Relaxed structures from a DFT study of the aqueous cleavage of the B-O bond of [B(OH)F2-OSiH3]⁻ (a cluster model of borosilicate glass) by HF with H3O⁺; 3 further explicit waters, its parts already together

They can include metastable forms and fragments. Learned potentials proposed many of the starting structures.

The reactants' complex (1 B, 3 F, 14 H, 6 O and 1 Si atoms, singlet), relaxed in B3LYP-D4 in a continuum of water:
25
pbc="F F F"
O 0.336 1.627 -0.291
B -0.458 1.032 -1.431
F -0.139 1.77 -2.592
F -1.813 1.208 -1.105
O -0.128 -0.363 -1.599
Si 0.551 -1.108 -2.911
F 1.84 -1.44 1.684
O -0.298 -1.782 0.698
O -0.749 1.682 2.02
O -2.268 -0.597 2.186
O 2.648 0.57 0.073
H -0.133 1.642 0.625
H 1.869 -0.513 -3.243
H 0.729 -2.528 -2.531
H -0.336 -1.017 -4.096
H 2.469 -0.165 0.705
H -1.021 -1.39 1.247
H 0.879 -1.594 1.27
H -0.289 -1.267 -0.15
H -1.303 2.469 2.136
H -1.356 0.911 2.129
H -2.442 -0.971 3.065
H -3.132 -0.569 1.744
H 1.272 1.232 -0.16
H 3.271 1.159 0.527

The products' complex (1 B, 3 F, 14 H, 6 O and 1 Si atoms, singlet), relaxed in B3LYP-D4 in a continuum of water:
25
pbc="F F F"
O 1.157 -1.638 0.968
B 0.626 -2.887 0.356
F 0.417 -3.822 1.372
F 1.555 -3.343 -0.578
O -1.445 1.437 0.77
Si -0.868 2.974 0.529
F -0.613 -2.628 -0.292
O 2.294 0.095 -0.483
O -1.561 -0.239 -1.311
O 0.674 0.858 -2.493
O -0.365 -0.324 2.533
H -1.535 0.832 -0.017
H 0.575 2.96 0.184
H -1.616 3.645 -0.563
H -1.068 3.696 1.806
H -0.816 0.342 1.954
H 3.113 -0.247 -0.874
H -1.285 -1.124 -0.998
H 1.61 -0.951 0.335
H -2.41 -0.366 -1.764
H -0.19 0.519 -2.162
H 1.733 0.398 -1.25
H 0.569 1.821 -2.546
H 0.525 -1.137 1.613
H -1.075 -0.868 2.91
